crystal	symmetry	system	theory	energy of substitution [eV]
orthorhombic ordered In₀.₅Ga₀.₅Se	Pmma, orthorhombic	Tl_In defect, site fraction 1/8	rVV10	0.71
rhombohedral intermetallic MnGa	R-3m, rhombohedral	Hg_Ga defect (site 2 of 3), site fraction 1/13	r²SCAN	0.85